Calculated properties

erbium nickel phosphide ErNi4P2 (space group P42/mnm)
functional: DFT-PBEsol
e-ph-limited resistivity at 300 K, minimised over current direction: 27.80 micro-ohm cm
ρ<sub>max</sub>/ρ<sub>min</sub> over crystal directions: 1.84
phonon contribution to the electrical resistivity at 77 K (Ziman formula): 4.67 micro-ohm cm
phonon-limited (1/ρ)(dρ/dT) at T = 300 K: 0.387 % per K
Drude relaxation time at 300 K: 17.2 fs
PBEsol plasma energy: 2.66 eV

ZrSiS (space group P4/nmm, no. 129)
functional: DFT-r2SCAN
width of the hyperbolic energy window: 0.34 eV
CIELAB chroma: 3
L*: 72.6
a*: -1
b*: 2
smallest principal plasma frequency ħω_p: 1.07 eV